DFT results

Ta2W2Cu [I4/mmm]
functional: DFT-LDA
mean density of states in a window of roughly ±0.2 eV centred on EF: 0.592 states/eV per atom

ScGe (scandium monogermanide) [Cmcm]
functional: r²SCAN+SOC
mean density of states in a window of roughly ±0.2 eV centred on EF: 0.471 states/eV per atom
⟨vF⟩: 4.765 10⁵ m/s

HfTiAl6 [P-6m2]
functional: MS1
mean density of states in a window of roughly ±0.2 eV centred on EF: 0.509 states/eV per atom

FeMn3B2 [Fmm2], -1% biaxial strain parallel to (001)
functional: HSE12s
mean density of states in a window of roughly ±0.2 eV centred on EF: 0.246 states/eV per atom
total energy per atom referenced to zero strain: 4.066 meV per atom
average in-plane stress (σxx + σyy)/2 (tensile > 0): -7.922 GPa

CuSn2 [I4/mcm], at the lattice parameters of AgSn2
functional: DFT (PBEsol)
mean density of states in a window of roughly ±0.2 eV centred on EF: 0.438 states/eV per atom

Mg3Hf2 [R-3m]
functional: DFT-LDA
mean density of states in a window of roughly ±0.2 eV centred on EF: 0.620 states/eV per atom

GaAl4N2Sb3 [I-4m2]
functional: r²SCAN+SOC
mean density of states in a window of roughly ±0.2 eV centred on EF: 0.345 states/eV per atom

RuRhAl [Cmcm]
functional: PBEsol+SOC
mean density of states in a window of roughly ±0.2 eV centred on EF: 1.080 states/eV per atom

Sr2IrGaN [P4/mmm]
functional: WC
mean density of states in a window of roughly ±0.2 eV centred on EF: 0.583 states/eV per atom

W3TiC4 [P-6m2]
functional: r2SCAN meta-GGA
remark: doubtful: two programs disagree under PBEsol
mean density of states in a window of roughly ±0.2 eV centred on EF: 0.310 states/eV per atom
highest spin magnetic moment among all atomic sites: 0.378 Bohr magnetons

Sc4NS3 [Cmmm]
functional: r²SCAN+rVV10
mean density of states in a window of roughly ±0.2 eV centred on EF: 0.360 states/eV per atom

Nb4Mo3Ni [Pmmm]
functional: WC
mean density of states in a window of roughly ±0.2 eV centred on EF: 0.945 states/eV per atom